Formula, Symmetry, System, Theory, Result, experimental value
ordered PbW0.5Mo0.5O4, I-4, -, DFT-PBE, lattice parameter along the a axis 5.527 Å; lattice parameter c 12.27 Å; calculated density 7.285 g/cm^3; mean distance to the closest neighbouring atom 1.941 Å; distance from tungsten to the closest atom in its first coordination shell 1.808 Å; longest W bond length in the first coordination shell 1.808 Å, "PbW0.5Mo0.5O4 (alloy, tungstenian wulfenite (chillagite), I41/a): density = 7.5 g/cm³ (single crystal, natural mineral, specific gravity, W:Mo about 1:1)"
Ge2SbGaTe5, P3m1, -, rev-vdW-DF2, lattice parameter along the a axis 4.194 Å; lattice parameter c 16.77 Å; calculated density 6.334 g/cm^3; mean distance to the closest neighbouring atom 2.928 Å; distance from antimony to the closest atom in its first coordination shell 3.002 Å; longest Sb bond length in the first coordination shell 3.186 Å, -
CaWO3, Pm-3m, at 4 GPa, DFT (r2SCAN), lattice parameter along the a axis 3.926 Å; calculated density 7.460 g/cm^3; mean distance to the closest neighbouring atom 2.126 Å; distance from oxygen to the closest atom in its first coordination shell 1.963 Å; longest O bond length in the first coordination shell 1.963 Å; relative change in volume ΔV/V_0 -1.770 %, -
MoSiC2, P3m1, -1.5% biaxial strain in the (0001) plane, DFT (r2SCAN), lattice parameter along the a axis 3.070 Å; lattice parameter c 11.09 Å; calculated density 5.431 g/cm^3; mean distance to the closest neighbouring atom 1.923 Å; distance from molybdenum to the closest atom in its first coordination shell 1.993 Å; longest Mo bond length in the first coordination shell 2.126 Å, -
Ni3Cd3Te4, Pm, -2.4% biaxial strain in the (010) plane, DFT-PBEsol, lattice parameter along the a axis 6.230 Å; unit-cell edge length b 4.072 Å; lattice parameter c 8.521 Å; calculated density 7.920 g/cm^3; mean distance to the closest neighbouring atom 2.565 Å; distance from cadmium to the closest atom in its first coordination shell 2.536 Å, -
ordered Si1.5Ge1.5N4, Pm, -1.5% biaxial strain in the (001) plane, DFT-PBEsol, lattice parameter along the a axis 7.698 Å; unit-cell edge length b 2.950 Å; lattice parameter c 7.883 Å; calculated density 4.395 g/cm^3; mean distance to the closest neighbouring atom 1.754 Å; distance from nitrogen to the closest atom in its first coordination shell 1.716 Å, -
MoO3, Cmcm, -, rev-vdW-DF2, lattice parameter along the a axis 3.768 Å; lattice parameter c 3.748 Å; calculated density 4.697 g/cm^3; mean distance to the closest neighbouring atom 1.802 Å; distance from oxygen to the closest atom in its first coordination shell 1.679 Å; longest O bond length in the first coordination shell 1.943 Å, "MoO3 (molybdite, Pnma): density = 4.71 g/cm³ (299 K, X-ray density)"
MnFe3, C2/m, -, DFT-PBE, lattice parameter along the a axis 4.377 Å; unit-cell edge length b 2.451 Å; lattice parameter c 8.206 Å; calculated density 8.470 g/cm^3; mean distance to the closest neighbouring atom 2.430 Å; lattice angle β of the conventional cell 97.79 degrees, -